Within HSE06 + transition-state theory with a kT/h prefactor, As_2O≡Ga• near Al2O3 on cation-terminated In0.5Ga0.5As(001) (0.5 Å into the In0.5Ga0.5As from interface 1, the upper cation-terminated (001) face of In0.5Ga0.5As against Al2O3, total charge 0, reaction: among the atoms of Ga• + HCl, a step that breaks As-In, In-O, O-Al and Cl-H and forms In-O, In-Cl, Ga-H and Al-O) (remark: one path at one site in one model; a more direct path may be much lower; not checked against measurements) is found to have a log10(k_reverse [s⁻¹]) at 125 °C, incl. ZPE of 4.8 and a log10(k_reverse [s⁻¹]) at 400 °C, incl. ZPE of 8.3. three-coordinated Si bonded to one Ge, one O and one Si near the interface of HfO2/SiO2 on Si0.75Ge0.25(001) biaxially strained to Si (0.6 Å into the Si0.75Ge0.25 from interface 1, the upper (001) face of Si0.75Ge0.25 against SiO2, total charge 0, reaction: Si• + H2O → Si-OH + H) was studied in RPBE + transition-state theory with a kT/h prefactor (remark: one path at one site in one model; the released atom ends up bonded, not free; an end point may not be fully relaxed; the products have a lower arrangement; not checked against measurements), where its log10(k_reverse [s⁻¹]) at 125 °C, incl. ZPE equals 6.8 and its log10(k_reverse [s⁻¹]) at 400 °C, incl. ZPE equals 9.5. Within r²SCAN + transition-state theory with a kT/h prefactor, an O vacancy near the nitrided SiO2/4H-SiC interface (polar faces) (2.3 Å into the amorphous SiO2 from interface 1, the Si face, (0001), of 4H-SiC against nitrided SiO2, total charge +1, reaction: Si-H-Si → Si-Si + H on a nearby anion) (remark: one path at one site in one model; a higher saddle may be missing; the products have a lower arrangement; not checked against measurements) is found to have a log10(k_reverse [s⁻¹]) at 125 °C, incl. ZPE of -1.5 and a log10(k_reverse [s⁻¹]) at 400 °C, incl. ZPE of 4.6. Within r²SCAN + transition-state theory with a kT/h prefactor, an O vacancy near the interface of amorphous Al2O3 on ZnO(11-20) (5.5 Å into the ZnO from interface 1, total charge +2, reaction: H in the O vacancy + H on a nearby anion → the vacancy + H2) (remark: one path at one site in one model; not checked against measurements) is found to have a log10(k_reverse [s⁻¹]) at 125 °C, incl. ZPE of 7.9 and a log10(k_reverse [s⁻¹]) at 400 °C, incl. ZPE of 10.2. Within RPBE + transition-state theory with a kT/h prefactor, a Si dangling bond (backed by two O and one Si) near the interface of SiO2 on Si(111) (1.4 Å into the amorphous SiO2 from interface 1, total charge 0, reaction: Si-H + HF → Si-F + H2) (remark: one path at one site in one model; the products have a lower arrangement; not checked against measurements) is found to have a log10(k_reverse [s⁻¹]) at 125 °C, incl. ZPE of -9.3 and a log10(k_reverse [s⁻¹]) at 400 °C, incl. ZPE of 0.0. A Si dangling bond (backed by two Si and one Ge, a model of the Pb1 centre) near the interface of SiO2 on strained Si0.5Ge0.5(001), lattice-matched in-plane to Si (1.0 Å into the Si0.5Ge0.5 from interface 1, total charge -1, reaction: Si-H → bare Si + H in a nearby bond) was studied in r²SCAN + transition-state theory with a kT/h prefactor (remark: one path at one site in one model; the bonds that change differ from those named; the same calculation in HSE06 missed its lab check), where its log10(k_reverse [s⁻¹]) at 125 °C, incl. ZPE equals 10.5 and its log10(k_reverse [s⁻¹]) at 400 °C, incl. ZPE equals 11.7. an O vacancy near the SiO2/Si0.75Ge0.25(001) interface, with Si0.75Ge0.25 strained to Si (5.7 Å into the amorphous SiO2 from interface 1, total charge 0, reaction: Si-Si + HF → Si-F + H-Si) was studied in HISS + transition-state theory with a kT/h prefactor (remark: one path at one site in one model; an end point may not be fully relaxed; not checked against measurements), where its log10(k_reverse [s⁻¹]) at 125 °C, incl. ZPE equals -40.8 and its log10(k_reverse [s⁻¹]) at 400 °C, incl. ZPE equals -18.6. a Ge dangling bond backed by two Si and one Ge near the interface of SiO2 on relaxed Si0.25Ge0.75(001) (0.9 Å into the Si0.25Ge0.75 from interface 1, total charge 0, reaction: Ge-H → H in one of that atom's back bonds) was studied in HSE06 + transition-state theory with a kT/h prefactor (remark: one path at one site in one model; the products have a lower arrangement; this method missed its lab check), where its log10(k_reverse [s⁻¹]) at 125 °C, incl. ZPE equals 9.8 and its log10(k_reverse [s⁻¹]) at 400 °C, incl. ZPE equals 11.3.